## chalcopyrite copper gallium diselenide, under 2 GPa
PBEsol results
lattice parameter a: 5.542 angstrom
lattice parameter c: 11.02 angstrom
crystallographic density Dx: 5.715 g cm⁻³
mean nearest-neighbor separation: 2.381 angstrom
distance from gallium to the closest atom in its first coordination shell: 2.425 angstrom
longest Ga–neighbour distance in the first coordination sphere: 2.425 angstrom
measured: CuGaSe2 (chalcopyrite, I-42d) at ambient pressure: a = 5.596, c = 11.004 Å, density 5.56 g/cm³